DFT results

the study of adsorption in BEEF-vdW (on RPBE's structures) predicts that the (001) face of Ag9Ru10Sc10SiZr5 (space group I4, tetragonal) has a BEEF-vdW error estimate for E_ads(H) of 0.11 eV, a Bayesian error estimate for the CO adsorption energy (BEEF-vdW) of 0.14 eV and a σ_BEEF-vdW(ΔE_ads(H) − ΔE_ads(CO)) of 0.08 eV. r2SCAN+rVV10 gives the (11-20) face of GeTe2Zn (space group P3m1, trigonal) a γ_surf of 0.44 J/m^2. DFT (r2SCAN) predicts that Sc2Fe (space group P-1) has a calculated density of 4.07 g/cm³, an energy above the convex hull of competing phases of 108 meV per atom, a cohesive energy E_c of 4.21 eV per atom and an electronic density of states at the Fermi level N(E_F) of 0.64 per eV per atom. DFT (r2SCAN) gives the point defect V_N[0] in GeMg2N4Si (space group Pmn2_1, orthorhombic) (nitrogen chemical potential at its upper limit) a formation energy E_f of 3.96 eV. the study of a defect in DD-RSH-CAM (with r2SCAN+rVV10's lattice and size correction) predicts that the point defect V_Cl in Cl3LiMg (space group R3c, rhombohedral) has a DD-RSH-CAM depth of the anion-vacancy donor level below the CBM of 2.47 eV, a DD-RSH-CAM acceptor transition level of the defect relative to the valence band maximum of 6.30 eV and a depth of the deepest CTL from the closest band edge (DD-RSH-CAM functional) of 2.47 eV. DFT (r2SCAN) gives Al2Li8Sb2Se5Sr2 (space group R-3m, rhombohedral) a total magnetic moment per atom of 0.00 μB/atom. hybrid DFT (HSE06) gives HfO4Sn (space group Pmmm, orthorhombic) a calculated smallest direct gap of 3.31 eV and a calculated SOC-corrected band gap of 3.31 eV. the study of doping limits (r2SCAN+rVV10, against HSE06's band edges) predicts that Nd2Se2S (space group Pnma) has a p-type Fermi level limit above E_v of 0.11 eV and an E_CBM − E_pin for n-type doping of -1.57 eV. r2SCANh predicts that BaO6PdTe2 (space group C2/m, monoclinic) has a cell volume per atom of 18.3 Å³ per atom. DFT (r2SCAN) predicts that the (110) surface of Pd13Te3 (space group Fd-3m) (remark: on the Pd4Te side of (110), next to Pd) has a r2SCAN CH4(g) dissociative chemisorption barrier of 0.59 eV, a ΔE‡_diss(CH4*, r²SCAN) of 0.79 eV, an energy of the CH4 dissociation transition state with the r2SCAN functional of 0.59 eV and a CH4 dissociated-state energy with the fragments next to each other (r2SCAN meta-GGA) of 0.09 eV. DFT (r2SCAN) predicts that the (0001) surface of Zr2Pd2N (space group P-3m1) has a γ_surf of 0.99 J/m^2. RPBE predicts that the (111) face of In5Rh3Te2 (space group I-43m, cubic) (remark: relaxed again to a volume 8% larger than its try's) has a RPBE adsorption energy of O of 0.62 eV, a CO adsorption energy using the revised PBE functional of Hammer, Hansen and Nørskov of -1.64 eV and a RPBE adsorption energy of O relative to that of CO of 2.26 eV. r2SCAN+D4 predicts that the (201) face of alpha-GeSe has a γ_surf of 0.31 J/m^2. DFT (r2SCAN) gives 6H-AlN (space group P6_3mc, hexagonal) a shear modulus of 133 GPa and an elastic modulus of 329 GPa. Experiment gives AlN (hexagonal, P63mc) a Young's modulus of 310 GPa. Experiment gives AlN (wurtzite, P63mc) a shear modulus of 154 GPa (single crystal, indentation). DFT (r2SCAN) predicts that Co2FeGa (space group Fm-3m, cubic) has a calculated density of 8.86 g/cm³, an energy above the convex hull of competing phases of -14 meV per atom, a cohesive energy E_c of 4.49 eV per atom and an electronic density of states at the Fermi level N(E_F) of 0.34 per eV per atom. r2SCAN+rVV10 gives ClIn7MoSb15Sn4Zn4 (space group P1, triclinic) a cell volume per atom of 31.8 Å³ per atom. DFT (r2SCAN) gives gamma-Cl2Zn a calculated density of 3.02 g/cm³ and a cohesive energy E_c of 2.74 eV per atom. Measurements on it find a density of 3.09 g/cm³ (β, calculated from lattice parameters). Measurements on Cl2Zn (phase not stated) find a cohesive energy of 789.14 kJ/mol, or 2.7263 eV per atom (standard enthalpy of atomisation at 298 K). DFT (r2SCAN) gives KMg2PTe (space group C2/m, monoclinic) a calculated energy band gap of 2.51 eV. DFT (r2SCAN) gives BeC2Li2Si (space group I-42d, tetragonal) a cell volume per atom of 8.3 Å³ per atom. r2SCAN+U gives the point defect v_Mn[0] in Ca2KLiMg2Mn2O24P6V2 (space group P1, triclinic) a change in total cell magnetization due to one vacancy of -3 μ_B. DFT (r2SCAN) predicts that CaNi4Si4Y (space group Cmmm, orthorhombic) has a K_0 of 131 GPa. r2SCAN+rVV10 gives Tl2HfO3 (space group P21) a total magnetic moment per atom of 0.00 μB/atom. r2SCAN+rVV10 gives Ba2La4N3O3 (space group P-3m1, trigonal) a calculated density of 6.75 g/cm³, a cohesive energy E_c of 5.99 eV per atom and an electronic density of states at the Fermi level N(E_F) of 0.175 per eV per atom. DFT (r2SCAN) gives LiMgSn2Ta3WO16 (space group P-421m) a ΔE_f of -2.63 eV per atom. r2SCAN+rVV10 gives BAsO3 (space group R3) a total magnetic moment per atom of 0.00 μB/atom. DFT (r2SCAN) predicts that Ag2CuPSe4 (space group I-4) has a calculated density of 5.58 g/cm³, an energy above the convex hull of competing phases of 12 meV per atom and a cohesive energy E_c of 3.06 eV per atom. DFT (r2SCAN) gives AlB2W2 (space group Cmmm, orthorhombic) a K_0 of 274 GPa. hybrid DFT (HSE06) predicts that GeSi3 (space group R-3m, rhombohedral) has a calculated smallest direct gap of 0.95 eV, a calculated SOC-corrected band gap of 0.91 eV, a calculated density of 3.14 g/cm³ and an energy above the convex hull of competing phases of 9 meV per atom. r2SCAN+rVV10 gives MoS3 (space group Ama2, orthorhombic) a cell volume per atom of 27.9 Å³ per atom. DFT (r2SCAN) gives W2GaB2 (space group Pmmn) a calculated density of 13.75 g/cm³, an energy above the convex hull of competing phases of 75 meV per atom, a cohesive energy E_c of 6.46 eV per atom and an electronic density of states at the Fermi level N(E_F) of 0.19 per eV per atom. G0W0@r2SCAN (with r2SCAN's spin-orbit coupling added) predicts that Ca4Cd4Sb4Sr3Te5 (space group R-3m, rhombohedral) has a calculated min. direct gap (G0W0, incl. SOC) of 1.19 eV and a smallest vertical gap minus band gap by single-shot GW including spin-orbit effects of 0.00 eV. RPBE predicts that the (511) face of AuIn2PdRh (space group Cmmm, orthorhombic) has a RPBE adsorption energy of H of -0.17 eV.